Simulation summary

B2 ScCu(100) surface (space group Pm-3m) was studied in r2SCAN+rVV10, where its surface energy σ equals 1.93 J m⁻².
Measurements on ZnAl2O4 (Fd-3m) find a thermal conductivity of 27.3 W/(m K) (ceramic, 97.0% dense, xenon flash). ZnAl<sub>2</sub>O<sub>4</sub> spinel was studied in r2SCAN, where its κ<sub>L</sub> along a at 300 K (BTE, r2SCAN) equals 29.18 W m-1 K-1, its component of the lattice thermal conductivity tensor along b at 300 K (DFT-r2SCAN, BTE) equals 29.18 W m-1 K-1, its lattice thermal conductivity κ<sub>L</sub> in the c direction at 300 K from the phonon BTE with the r2SCAN functional equals 29.18 W m-1 K-1, its thermal-conductivity-weighted median phonon mean free path at 300 K from r2SCAN BTE calculations equals 108.9 nm, its κ<sub>L</sub> (avg., isotopically pure, 300 K, r2SCAN-BTE) equals 30.03 W m-1 K-1 and its 4ph scattering rate Γ<sub>4ph</sub> normalised by the total rate for heat-carrying modes at 300 K (BTE with r2SCAN force constants) equals 3.0 %.
monoclinic Mg<sub>2</sub>NiNb<sub>2</sub>O<sub>8</sub> (space group C2/c) (temperature: 300) was studied in HSE06 (remark: without scattering by spins), where its largest principal value of the lattice thermal conductivity tensor at 300 K (HSE06, phonon BTE) equals 6.51 W m-1 K-1, its HSE06-BTE average κ<sub>lat</sub> at 300 K with no isotope scattering equals 5.36 W m-1 K-1, its a-axis lattice thermal conductivity at 300 K (BTE, HSE06) equals 4.71 W m-1 K-1, its phononic thermal conductivity κ<sub>ph</sub> parallel to the crystallographic b axis at 300 K from the BTE at the HSE06 level equals 4.97 W m-1 K-1 and its lattice thermal conductivity along the c axis at 300 K (BTE, HSE06) equals 6.34 W m-1 K-1.
rhombohedral BiSc<sub>3</sub>Te<sub>2</sub> (space group R-3m) (spin-orbit: if heavy) was studied in Ziman's formula (on r2SCAN's electron-phonon coupling, with PBEsol's spin-orbit correction), where its temperature coefficient of the phonon-limited resistivity at 300 K (r2SCAN, with any spin-orbit correction) equals 0.362 % per K.
Within r2SCAN, tetragonal Ti<sub>2</sub>Ta<sub>5</sub> (space group I4/mmm) is found to have a cell volume per atom of 17.9 Å^3/atom.
Within Boltzmann equation in r2SCAN, Mg2SeS (space group P-4m2) is found to have a r2SCAN BTE coherent share of κ<sub>lat</sub> at 300 K of 0.32 %, an anisotropy factor κ<sub>lat</sub>(max)/κ<sub>lat</sub>(min) at T = 300 K from the BTE with the r2SCAN meta-GGA of 1.29, a r2SCAN BTE phonon thermal conductivity κ<sub>ph</sub> in the direction of poorest heat conduction at 300 K of 17.15 W m-1 K-1, a ⟨Γ/ω⟩ (phonon BTE, r2SCAN, 300 K) of 0.70 % and a r²SCAN-calculated mean κ<sub>ph</sub> at 300 K of 20.4 W m-1 K-1.
Within r2SCAN, Ge6Ni6Tm (space group Immm) is found to have a cell volume per atom of 13.5 Å^3/atom.
Within an optimally tuned hybrid (PBE-based, with a spin-orbit correction), orthorhombic TlCu<sub>2</sub>TaS<sub>4</sub> (space group Ama2) is found to have a theoretical lowest direct band gap minus fundamental band gap from the optimally tuned hybrid of 0.02 eV.